First-principles data

Compound & Space group & Case & Method & Remark & Result \\
\hline
hexagonal Pd$_2$Si (palladium silicide) & P$\bar{6}$2m & diffusion of interstitial germanium & optB86b-vdW on r2SCAN geometries & not checked against measurements & migration energy along [001] 3.08 eV; upper limit on the migration energy for diffusion in all three dimensions 3.77 eV; dissolution energy of Ge at the rate-limiting saddle point (reference: bulk germanium) 3.42 eV \\
HI on the Al/Ni-terminated (110) surface of NiAl at an initial I coverage of 7.5 atoms nm⁻² & - & 0.94 nm² surface supercell & rev-vdW-DF2 & this method missed its lab check on clean surfaces; an adsorbed state may be short-lived; it binds differently on the clean surface & adsorption energy relative to that on the clean surface (positive = destabilized) 0.05 eV \\
Ru-for-B substitution in a suspended h-BN monolayer & - & - & dielectric-dependent range-separated hybrid r2SCAN & - & most stable charge state for E$_F$ at midgap 0.00 e; most positive stable charge state 1 e; lowest stable charge state -1 e \\
HfF4(-111) & - & ligand transfer F* + Hacac → acac* + HF, which hands acac to a top Hf atom (originally bonded to 6 F), 1.78 nm² cell & transition-state theory on r2SCAN+rVV10 & this method missed its lab check on barriers & log10 k (k in s⁻¹) at 150 °C, starting from the adsorbed state 2.8; log10 k (k in s⁻¹) at 250 °C, starting from the adsorbed state 4.6; log10 k (k in s⁻¹) at 350 °C, starting from the adsorbed state 5.8 \\
gas-phase oxidative addition TaHCp2 + Cl2 → TaHCp2Cl2 & - & - & ωB97X-D3(BJ) & - & Hirshfeld partial charge on the Ta atom of the first reactant 0.24 e; r_Cl–Cl (reacting bond, reactant 2) 1.98 angstrom; Cl-Cl Mayer bond order (reacting bond, second reactant) 1.10; reaction-site Cl charge in the second reactant from Hirshfeld population analysis 0 e \\
wurtzite ZnO (10$\bar{1}$0) slab model (space group P63mc, 6 cation layers, no substrate) & - & 2×1 cell, bare, 1 In on Zn sites and 1 N on O sites per 34 Å² cell, dopants in the middle layers & r2SCAN on r2SCAN+rVV10 geometries & not checked against measurements & solution energy (taking up bixbyite In2O3 and NH3 and giving off wurtzite ZnO and H2O) 2.174 eV per In; magnitude of the change in the vacuum-level step ΔE$_{vac}$ due to doping 0.01 eV \\
glassy GeS$_2$ & - & one HCl molecule, solute at rest in its lowest-energy site in one amorphous cell, centred 3.38 Å from the nearest atom of the solute-free host, minimum solute–host separation r(H–S) = 2.23 Å & r2SCAN+rVV10 & a learned potential made the glass; for the intact gas, which may also react with the glass & QTAIM charge of the molecule -0.05 e; molecular bond length 1.310 angstrom; Δr$_{max}$ of the host atoms 0.11 angstrom; deformation energy of the glass 0.02 eV \\
GaN(10-10), with one OH on each top Ga and one H on each top N, after replacing 6.1 OH per nm² by F & - & reaction OH(surface) + HF(g) → F(surface) + H2O(g), 0.99 nm² cell & RPBE//r2SCAN+rVV10 & not checked against measurements & average reaction energy from zero to this coverage -0.32 eV; average reaction energy from 4.1 per nm² to this coverage -0.31 eV \\
zinc-blende silicon carbide & - & cobalt at the carbon position, charge state +2, 1 unpaired electron, off-center Co, resembling a vacancy-interstitial pair, phonon-carrier scattering neglected, defect concentration 1×10²⁰ cm⁻³ & HSE06 (partly with r2SCAN force constants) + T-matrix and Boltzmann transport & the same calculation in r2SCAN missed its lab check on dopants that give free carriers; leaves out scattering by the defect's spin or reorientation; may not be converged in the phonon mesh; from a small supercell, whose images affect the defect strongly; rough, as a distortion around the defect is nearly unstable & phonon thermal conductivity at room temperature with the defect's mass mismatch but unchanged force constants 277 W m-1 K-1 \\
amorphous indium zinc oxide with an atomic In:Zn ratio of 1:2 & - & Zn atom (bonded to 4 O; 2.46 Å from the defect) at an O vacancy holding two H (charge 0; as two H on metals; the missing O was bonded to 2 In and 1 Zn; nearest metals Zn at 1.8 Å, In at 1.9 Å, In at 2.4 Å, In at 3.1 Å and Zn at 3.6 Å) & DFT (r2SCAN) & such values missed their lab check; a learned potential made the glass & nuclear quadrupole coupling constant C_Q of ⁶⁷Zn -18.4 MHz; electric-field-gradient (EFG) asymmetry η 0.39 \\
hydroxylated monoclinic HfO$_2$($\bar{1}$11), with 2.3 terminal OH and 2.3 bridging OH per nm² & - & reaction O-H* + GeF4 → O-GeF3* + HF (first ligand exchange), 1.31 nm² surface cell & r2SCAN+rVV10 & - & slab HOMO energy vs. vacuum before reaction -7.02 eV; lowest unoccupied eigenvalue of the slab prior to the step (E$_{vac}$ = 0) -2.18 eV; Δμ$_z$ per cell at the TS relative to the surface before reaction (z along the outward normal) -0.62 e Å \\
beta-Si3N4 & P63/m & B on Si's site next to C on N's site, on the N site with 3 Si neighbours at a mean 1.74 Å, net spin 1 μB at charge -1 and 0 μB at charge -2, in a metastable form at charge -1 & r2SCAN + one-dimensional multiphonon theory with HSE06 coupling & the pair isn't bound at some charges; from an extrapolated curve; other routes probably dominate; such values missed their lab check badly, and real capture can be far faster & hole trapping cross-section at room temperature, direct multiphonon mechanism, trap charge -2 before capture 4.8e-19 cm² \\
fluorite cerium dioxide & - & lead at the cerium position & G₀W₀@r2SCAN + r2SCAN relaxation energies & spin-orbit coupling matters here, and is left out; r2SCAN misplaces the host's 4f levels; the host's gap may be too narrow; the carriers probably lie mostly on the host's atoms; not converged with the cell's size; not checked against measurements & (3+/2+) level relative to the valence band maximum 0.25 eV; (2+/0) level relative to the valence band maximum 0.98 eV \\
the sublimation V2(OiPr)8(s) → V2(OiPr)8(g) & - & molecular crystal, space group P-1, 1 formula unit per primitive cell & r2SCAN+rVV10//rev-vdW-DF2 & the same calculation in rev-vdW-DF2 missed its lab check on differences between like compounds & ΔE$_{sub}$ (static, no vibrations) 150.4 kJ/mol; enthalpy of sublimation at 298 K 147.9 kJ/mol \\
hydroxylated anatase TiO$_2$ (001) facet with 4.7 singly coordinated OH groups per nm² & - & N atom (bonded to 2 H and C, and to Ti of the surface) of intact adsorbed BuNH2, θ = 0.78 nm⁻² & HSE06 ΔSCF on r2SCAN+rVV10 geometries & the real surface's full reconstruction is left out; at best metastable, as a reacted form is lower & N 1s binding energy (referenced to the vacuum level of the adsorbate-free surface, calibrated to one measured line) 405.42 eV \\
aqueous cleavage of the Si-O bond of SiH(GeH$_3$)$_2$-OH (a cluster model of SiGe) by OH⁻ & - & 3 additional explicit water molecules, 1 M etchant, associative mechanism & PBE0-D3(BJ)/SMD//B3LYP-D4 & this method missed its lab check & effective activation Gibbs energy at 25 °C (maximum rise above the lowest preceding minimum, reactants included) 61.7 kJ/mol; common logarithm of the transition-state theory (TST) rate per bond per second in 1 molar etchant at 25 °C 2.0 \\
the aqueous cleavage of the Si-O bond of SiF3-OSiH3 (a cluster model of SiO2) by HF & - & 4 further explicit waters, etchant at 1 mol/L, associative path & LC-ωPBE-D3(BJ)/SMD//B3LYP-D4 & this method missed its lab check; the change with temperature is unreliable & common logarithm of the transition-state theory (TST) rate per bond per second in 1 molar etchant at 80 °C 7.5 \\
W (tungsten) & Im$\bar{3}$m & ordered alloy with Li substituting for 1 of 16 W atoms, neutral W$_{15}$Li supercell, space group Pm-3m, uniaxial tension along [100], transverse stresses relaxed & DFT (r2SCAN) & - & strain perpendicular to both the pulling direction and [010] at 15% axial extension -4.5 %; strain perpendicular to both the pulling direction and [010] at 17.5% axial extension -5.5 % \\
F on O's site in amorphous In-Ga-Zn oxide (In:Ga:Zn = 1:1:2) & - & at an O site originally bonded to Ga at 1.92 Å, Zn at 1.94 Å, Zn at 2.03 Å, In at 2.20 Å & HISS & a learned potential made the glass; not checked against measurements; one site in one model & Fermi level, counted upwards from the conduction band minimum, at which the ion takes two electrons and parts into a neutral O vacancy and a distant ion (charge +1) 0.20 eV \\
amorphous gallium zinc oxide with an atomic Ga:Zn ratio of 1:5 & - & Ga atom (bonded to 5 O; 3.97 Å from the defect) at interstitial H (charge +1; as a hydroxyl; nearest metals Zn at 2.4 Å, Ga at 2.5 Å, Zn at 2.6 Å, Zn at 2.6 Å and Zn at 2.8 Å) & DFT (r2SCAN) & such values missed their lab check; a learned potential made the glass; includes a lasting rearrangement of the glass; the sign means little, as η is near 1 & C_Q(⁷¹Ga) 7.8 MHz; electric-field-gradient (EFG) asymmetry η 0.99 \\
Ge(111):H with one H on every atop site & - & band of the symmetric C-H stretch of CH3 bonded to N (6 modes per cell) at the reacting site after the step Ge-H* + Hf(NMe2)4 → Ge-Hf(NMe2)3* + HNMe2, 1.2 nm² supercell & DFT (PBEsol) & not checked against measurements; the product may have lower forms & integrated IR absorption intensity per cell, polarised along the surface normal 58 km/mol \\
tetragonal HfSiO$_4$ (hafnium orthosilicate) & I4$_1$/amd & complex formed by nitrogen at the oxygen position and titanium at the hafnium position, charge 0, spin 1/2, about Cs symmetry, nucleus: Si with 3 O at 1.62 to 1.63 Å and 1 N at 1.73 Å, 1.73 Å from the atom with the most spin & hybrid DFT (HSE06) & the isotropic part lacks core polarization & smallest-magnitude principal value of the ²⁹Si hyperfine tensor 31.1 MHz; ²⁹Si hyperfine parameter A$_2$ (principal values ordered by magnitude) 31.6 MHz; ²⁹Si principal hyperfine coupling constant of largest magnitude 34.8 MHz \\
ordered Hf$_{0.5}$Zr$_{0.5}$O$_2$ & P$\bar{1}$ & platinum interstitial, ordered compound, μ$_i$ set to the pure elements & r2SCAN with HSE06 band edges & a lower state may be missing; not checked against measurements & formation energy with the Fermi level at midgap 3.93 eV; stable charge state q at midgap E$_F$ 2 e \\
addition W((CH$_3$)$_3$CN)2(N(CH$_3$)$_2$)2(g) + NH$_3$(g) → W((CH$_3$)$_3$CNH)((CH$_3$)$_3$CN)(N(CH$_3$)$_2$)2(NH$_2$)(g) & - & - & transition-state theory with Eckart tunneling on r2SCAN-D4//ωB97X-D3(BJ) & not checked against measurements; may be far slower at low pressure & log10 of the high-pressure-limit rate constant (cm³ molecule⁻¹ s⁻¹) at 100 °C -25.4; log10 of the high-pressure-limit rate constant (cm³ molecule⁻¹ s⁻¹) at 200 °C -23.2; log10 of the high-pressure-limit rate constant (cm³ molecule⁻¹ s⁻¹) at 300 °C -21.7; log10 of the high-pressure-limit rate constant (cm³ molecule⁻¹ s⁻¹) at 400 °C -20.6 \\
wet-etch step in which HF in water breaks the Si-Ge bond of the SiGe cluster model SiH$_2$(GeH$_3$)-GeH$_3$ & - & 6 additional explicit water molecules, 1 M etchant, associative mechanism & ωB97M-V/C-PCM//B3LYP-D4 & this method missed its lab check; the change with temperature is unreliable; rough, as its top isn't a saddle; ωB97M-V's barriers for Ge and SiGe are far above those from measured etch rates & common logarithm of the transition-state theory (TST) rate per bond per second in 1 molar etchant at 80 °C -3.8 \\
layered hexagonal phase of AlN with an antimony cation fraction of 4.17%, constrained to stay flat & - & zero stress, one Al$_{46}$Sb$_2$N$_{48}$ special quasirandom structure (SQS) & r2SCAN+rVV10 & - & ECN of Al 4.6; d$_{mean}$(Al), bond length 1.951 angstrom; ECN of Sb 4.9; d$_{mean}$(Sb), bond length 2.198 angstrom; ECN of N 4.5; d$_{mean}$(N), bond length 1.955 angstrom \\
α-cristobalite SiO$_2$(101) at a single-silanol coverage of 4.9 groups/nm² & - & etch step (*O)ZrF3 + H2O(g) → *OH + ZrF3(OH)(g) (H2O breaking the last Zr-O back bond; once the site has reacted with 2 HF; Zr in place of the reacting Si atom; the site also has a dative bond to *OH), 1.63 nm² supercell & HSE06-D3(BJ)//r2SCAN+rVV10 & - & theoretical gap between the highest occupied and lowest unoccupied levels of the thin slab before reaction, including surface states 7.63 eV; slab HOMO energy vs. vacuum before the reaction step -9.45 eV; vacuum-referenced lowest unoccupied eigenvalue of the slab prior to the step -1.82 eV; theoretical thin-slab band gap including surface states after the reaction step and removal of any gaseous product 7.46 eV; highest occupied energy level of the slab relative to vacuum after the reaction step and removal of any gaseous product -8.80 eV; slab LUMO energy vs. vacuum after reaction, with any gas-phase product removed -1.34 eV \\
amorphous In-Ga-Zn oxide (In:Ga:Zn = 2:1:1) & - & O atom (bonded to 3 In; 2.73 Å from the defect) at an O vacancy with one H 2.6 Å away (charge -1; as H on metal; the missing O was bonded to 3 In; the metals nearest to the vacant site are In at 1.7 Å, In at 1.8 Å, In at 2.3 Å, In at 3.1 Å and Ga at 3.4 Å) & LAK on r2SCAN geometries & such values missed their lab check; a learned potential made the glass; it may ionize in a larger cell; metals trap two of the electrons, and in HSE06 such forms are almost never as stable as charge +1 & ¹⁷O C_Q 2.49 MHz \\
HfO$_2$ (amorphous) on WSe$_2$ (monolayer) & - & added F atom (bonded to 2 Hf at 2.08 to 2.13 Å with an angle of 105°; 1.4 Å into the amorphous HfO2 from the interface) at an O dangling bond (backed by two Hf) with F in place of the O (charge 0; 1.4 Å into the amorphous HfO2 from the interface) in a stack & HSE06 on HSE06+D3(BJ) geometries & one small model of the interface & ground-state intrinsic atomic orbital charge q$_{IAO}$ of F -0.48 e \\
In vacancy close to the interface between Al$_2$O$_3$ and the In-terminated InP(001) surface & - & 9.4 Å into the InP from interface 2, the lower cation-terminated (001) face of InP against Al2O3, at a site bonded to 4 P & hybrid DFT (HSE06) & one site in one model; the defect moves or rebonds away from this site; this method missed its lab check; includes rebonding & ΔQ between the relaxed geometries of charge states +1 and -3 18.0 amu^½ Å \\
Mg at the Σ3(112)[1$\bar{1}$0] symmetric tilt GB in fcc Ir & - & replacing Ir, 2.76 solute atoms per nm² & PBEsol + Landauer transport & the same calculation in r2SCAN missed its lab check on pure metals' clean boundaries; may not be converged & added area-specific resistance vs. the undoped boundary 0.207 fΩ m²; area-specific resistance 0.770 fΩ m²; average probability of electron reflection 60.8 %; Landauer G/A 0.7894 ×10¹⁵ S/m² \\
bare Nb(110) surface & - & ordered monolayer of the carboxylic acid C11H5F17O2 (R-COOH → RCOO* + ½ H2, R = 1H,1H,2H,2H-perfluorodecyl), 3.72 × 10¹⁴ molecules/cm², 2 per cell & optB88-vdW on rev-vdW-DF2 geometries & this kind of calculation missed its lab check; such changes were mostly too negative; noisy by about 0.05 eV; a carboxylate has bent over, and binds through its carbon too & overlayer-induced change in work function ΔW 1.11 eV \\